DFT results

[DFT-LDA] LiICl2 (R-3m) (remark: doubtful): directionally averaged hole effective mass (harmonic mean) = 1.179 m_0
[WC] ZrCoP (F-43m): directionally averaged hole effective mass (harmonic mean) = 1.228 m_0
[DFT (PBE)] thallium iodide, 2D form, +2% biaxial strain in its plane: directionally averaged hole effective mass (harmonic mean) = 0.404 m_0, E_strain = 3.773 meV/atom, average in-plane stress σ2D (+ tensile, − compressive) = 0.455 N/m
[DFT-LDA] cubic CsO4Cl (F-43m) (remark: doubtful): directionally averaged hole effective mass (harmonic mean) = 3.213 m_0
[DFT-LDA] Pb4SSe2Te (R3m) (remark: doubtful): directionally averaged hole effective mass (harmonic mean) = 0.118 m_0
[DFT-LDA] CdZn3SSe3 (R3m), +1% uniaxial strain along [1-100]: directionally averaged hole effective mass (harmonic mean) = 0.243 m_0, E_strain = 0.473 meV/atom, σ (uniaxial, tension positive) = 0.760 GPa
[r2SCAN meta-GGA] hafnium germanate (I41md): directionally averaged hole effective mass (harmonic mean) = 1.754 m_0, isotropic shear modulus μ (Hill approximation) = 108.1 GPa, Young's modulus (Voigt–Reuss–Hill average) = 279.5 GPa, elastic constant C11 = 430.0 GPa, elastic constant C12 = 36.77 GPa
[DFT (PBEsol)] Cd7S5Se2 (R3m), +1% uniaxial strain along [1-100]: directionally averaged hole effective mass (harmonic mean) = 0.279 m_0, E_strain = 0.327 meV/atom, σ (uniaxial, tension positive) = 0.488 GPa
[DFT (PBE)] InAlPSb (P-4m2) (remark: doubtful: the gap is so narrow that the bands may be inverted): directionally averaged hole effective mass (harmonic mean) = 0.105 m_0
[DFT (PBEsol)] Hf2ZrTi2S10, sheet, +1% uniaxial strain in its plane, at right angles to a shortest lattice vector, other dimensions held: directionally averaged hole effective mass (harmonic mean) = 0.194 m_0, E_strain = 0.675 meV/atom, in-plane uniaxial stress (+ tensile, − compressive) = 0.798 N/m
[DFT-LDA] Sr2TiMnO6 (Fm-3m) (remark: not the ground state; doubtful): directionally averaged hole effective mass (harmonic mean) = 2.704 m_0
[GFN1-xTB (tight binding)] ordered W0.75Mo0.25S2 (Pmm2), -0.8% biaxial strain in the (010) plane: directionally averaged hole effective mass (harmonic mean) = 0.776 m_0, E_strain = 1.559 meV/atom, average in-plane stress (tensile positive) = -1.853 GPa
[r2SCAN meta-GGA] B3P2As (Imm2): directionally averaged hole effective mass (harmonic mean) = 0.261 m_0
[DFT (PBEsol)] Rb2AgInF6 (Fm-3m) (remark: doubtful): directionally averaged hole effective mass (harmonic mean) = 1.835 m_0
[DFT (PBEsol)] RbCl (Pm-3m), -1% biaxial strain in the (110) plane (remark: doubtful): directionally averaged hole effective mass (harmonic mean) = 1.348 m_0
[DFT (PBEsol)] Ag2TaNbO6 (R3): directionally averaged hole effective mass (harmonic mean) = 1.700 m_0
[DFT (PBEsol)] LuAlP2 (P3m1): directionally averaged hole effective mass (harmonic mean) = 1.476 m_0, isotropic shear modulus μ (Hill approximation) = 11.18 GPa, Young's modulus (Voigt–Reuss–Hill average) = 31.81 GPa, elastic constant C11 = 93.87 GPa, elastic constant C12 = 49.96 GPa
[r2SCAN+rVV10] ZrGeSi2O8 (P3m1), on the lattice of TiGeSi2O8: directionally averaged hole effective mass (harmonic mean) = 2.092 m_0
[PBE+D3(BJ)] elpasolite dipotassium sodium hexafluoroaluminate, +1% biaxial strain in the (111) plane (remark: doubtful): directionally averaged hole effective mass (harmonic mean) = 3.760 m_0
[DFT (PBEsol)] ordered Sn0.5Ge0.5S2 (I-4): directionally averaged hole effective mass (harmonic mean) = 0.562 m_0
[r2SCAN meta-GGA] K3ScF2Cl4 (I4/mmm) (remark: doubtful): directionally averaged hole effective mass (harmonic mean) = 5.100 m_0
[DFT (PBEsol)] high quartz (silica), +1.2% biaxial strain in the (0001) plane (remark: doubtful): directionally averaged hole effective mass (harmonic mean) = 2.402 m_0
[DFT (PBEsol)] ordered Ge0.4375Si0.5625 (Pm), -1.2% biaxial strain in the (010) plane (remark: doubtful: the gap is so narrow that the bands may be inverted): directionally averaged hole effective mass (harmonic mean) = 0.174 m_0
[DFT (PBEsol)] indium sulfide (Cc): directionally averaged hole effective mass (harmonic mean) = 0.591 m_0
[optB88-vdW] ordered Hf0.5Zr0.5O2 (I41/a), +1.5% uniaxial strain along [001], other dimensions held: directionally averaged hole effective mass (harmonic mean) = 1.264 m_0
[DFT-LDA] InGaSeTe (R3m): directionally averaged hole effective mass (harmonic mean) = 0.104 m_0, isotropic shear modulus μ (Hill approximation) = 16.80 GPa, Young's modulus (Voigt–Reuss–Hill average) = 42.16 GPa, elastic constant C11 = 77.68 GPa, elastic constant C12 = 22.12 GPa
[DFT (PBE)] B3Al3N5P (P3m1): directionally averaged hole effective mass (harmonic mean) = 0.379 m_0
[DFT (PBEsol)] CdSiCS (P3m1), -1.5% uniaxial strain along [0001], other dimensions held: directionally averaged hole effective mass (harmonic mean) = 0.485 m_0, E_strain = 3.837 meV/atom, σ (uniaxial, tension positive) = -5.139 GPa
[r2SCAN meta-GGA] ZrPb4Ge5 (I-4): directionally averaged hole effective mass (harmonic mean) = 0.545 m_0
[GLLB-SC] GaAlN2 (P3m1), +2% biaxial strain in the (0001) plane: directionally averaged hole effective mass (harmonic mean) = 0.626 m_0
[PBE+D3(BJ)] CdMgSSe (P3m1): directionally averaged hole effective mass (harmonic mean) = 0.410 m_0
[GLLB-SC] W3S4Se2, 2D form (remark: doubtful): directionally averaged hole effective mass (harmonic mean) = 0.415 m_0